DFT results

Task: estimate the r2SCAN+U result for V3O10As in P-4m2, #115.
Answer: ε at σ_max in tension 12 % and c-axis ideal tensile strength σ_ideal 1.20 GPa

Task: estimate the r2SCAN result for B1 TaC.
Answer: ε at σ_max in tension 16 % and σ_ideal for tension along a cube edge 43.0 GPa

Q: What does r2SCAN give for Au3Zr5 in P4/mmm, #123?
A: The ε at σ_max in tension is 32 % and the c-axis ideal tensile strength σ_ideal is 15.4 GPa.

Task: estimate the r2SCAN result for CoNa6Br8 in Fm-3m, #225.
Answer: ε at σ_max in tension 20 % and σ_ideal for tension along a cube edge 2.34 GPa

Task: estimate the r2SCAN result for BiSr6O8 in Fm-3m, #225.
Answer: ε at σ_max in tension 24 % and σ_ideal for tension along a cube edge 10.83 GPa

Task: estimate the r2SCAN result for Ca3TeO6 in R-3, #148.
Answer: ε at σ_max in tension 20 % and c-axis ideal tensile strength σ_ideal 17.4 GPa

Task: estimate the r2SCAN result for gamma-MoC in P-6m2.
Answer: ε at σ_max in tension 28 % and c-axis ideal tensile strength σ_ideal 99.7 GPa

Task: estimate the r2SCAN result for Ta5N6 in P63/mcm, #193.
Answer: ε at σ_max in tension 20 % and c-axis ideal tensile strength σ_ideal 79.6 GPa

Q: What does r2SCAN give for Al in P6/mmm, #191?
A: The ε at σ_max in tension is 28 % and the c-axis ideal tensile strength σ_ideal is 11.6 GPa.

Task: estimate the r2SCAN result for InGeO3 in P-31m, #162.
Answer: ε at σ_max in tension 16 % and c-axis ideal tensile strength σ_ideal 12.85 GPa

Q: What does r2SCAN give for inverse Heusler CoFe2Si in F-43m, #216?
A: The ε at σ_max in tension is 18 % and the σ_ideal for tension along a cube edge is 12.31 GPa.